Calculated properties

tetragonal ordered Hf0.25Zr0.5Ti0.25O2 (space group I-4); GLLB-SC; conduction-band effective mass 3.36 mₑ
orthorhombic TiSnSrBaO6 (space group Pmmm); PBE; conduction-band effective mass 0.39 mₑ